Calculated properties

ordered Mg0.125Zn0.875Se (F-43m, #216), La incorporated on the Zn sublattice, an ordered alloy, on the 4b site with 4 Se neighbours at a mean 2.47 Å by r2SCAN → dNN(La–Se) at q = +1 2.82 angstrom, displacement of La from the lattice site in charge state +1 0.70 angstrom